| Formula | Case | Theory | Remark | C_Q (e²qQ/h) of ⁷¹Ga [MHz] |
|---|---|---|---|---|
| reduced-density amorphous InGaZnO₄ (ρ = 5.24 g cm⁻³) | Ga atom (bonded to 5 O; to 4 O without the defect; 2.54 Å from the defect) at interstitial H (charge -1; as a hydroxyl; nearest metals Ga at 2.5 Å, In at 2.6 Å, In at 2.9 Å, Ga at 2.9 Å and In at 3.0 Å) | LAK on r²SCAN geometries | such values missed their lab check; a learned potential made the glass; metals trap two of the electrons, and in HSE06 such forms are almost never as stable as charge +1; includes a lasting rearrangement of the glass; the sign means little, as η is near 1 | 20.1 |
| a-Ga₂O₃ | Ga atom (bonded to 4 O at 1.79 to 1.88 Å), defect-free, melt-quenched sample 1 | LAK on r²SCAN geometries | such values missed their lab check; a learned potential made the glass | -13.5 |